Formula; Space group; System; Method; Remark; Principal ¹⁷⁷Hf hyperfine value (smallest in size) [MHz]; Principal ¹⁷⁷Hf hyperfine value (middle in size) [MHz]; Principal ¹⁷⁷Hf hyperfine value (largest in size) [MHz]
monoclinic HfO2; P21/c; Sr on Hf's site next to W on Hf's site, charge -1, spin 1/2, about C1 symmetry, nucleus: Hf with 7 O at 2.03 to 2.24 Å, 3.55 Å from the atom with the most spin; HSE06; "hardly checked against measurements for such a metal; the isotropic part lacks core polarization"; 5.54; 5.84; 6.87